Simulation summary

Task: estimate the DFT (PBEsol) result for TlRb2I3 (Immm).
Answer: enthalpy of formation -1.34 eV per atom

Q: What does r2SCAN meta-GGA give for Ti2RhAl8 (P4/mmm)?
A: The enthalpy of formation is -0.53 eV per atom.

Task: estimate the DFT (PBEsol) result for AuSb2 (Pnnm).
Answer: enthalpy of formation -0.06 eV per atom
Experimentally, AuSb2 (Pa-3) has a formation enthalpy of -19.5 kJ/mol, or -0.0674 eV/atom (298 K).

Task: estimate the HSE06 hybrid DFT result for Li5NbO5 (C2/m).
Answer: enthalpy of formation -2.35 eV per atom

Task: estimate the r2SCAN meta-GGA result for SnS2 (Pbcn).
Answer: enthalpy of formation -0.34 eV per atom
Experiment gives SnS2 (hexagonal, P-3m1) a formation enthalpy of -153.6 kJ/mol (298.15 K).

Q: What does AM05 give for Ag2Sr2SeTeF2 (P4mm)?
A: The enthalpy of formation is -2.09 eV per atom.

Q: What does optB86b-vdW give for ZrRb2ClI3Br2 (Cm)?
A: The enthalpy of formation is -1.81 eV per atom.

Q: What does DFT (PBEsol) give for Y4Ca2SO7 (R3m)?
A: The enthalpy of formation is -3.22 eV per atom.

Q: What does DFT (PBEsol) give for NiCo2Pt6Mg3 (C2/m)?
A: The enthalpy of formation is -0.40 eV per atom.

Q: What does DFT-LDA give for YLiS2 (I-42d) (remark: doubtful: it includes the strain energy of another functional's geometry)?
A: The enthalpy of formation is -1.72 eV per atom.

Task: estimate the MACE-MPA-0 (machine-learned potential) result for Hg2SiSe2S2 (P1).
Answer: enthalpy of formation -0.32 eV per atom

Q: What does DFT-LDA give for Ta2Nb2C3 (R3m) (remark: doubtful: it includes the strain energy of another functional's geometry)?
A: The enthalpy of formation is -0.59 eV per atom.

Q: What does DFT (PBEsol) give for BeLiP (F-43m)?
A: The enthalpy of formation is -0.51 eV per atom.

Task: estimate the DFT-LDA result for Co2TaSi2 (I4/mmm).
Answer: enthalpy of formation -0.61 eV per atom

Task: estimate the r2SCAN+D3(BJ) result for In4SiGe3O14 (R-3m).
Answer: enthalpy of formation -2.04 eV per atom

Task: estimate the DFT (PBEsol) result for ZnCoLu (Imma).
Answer: enthalpy of formation -0.30 eV per atom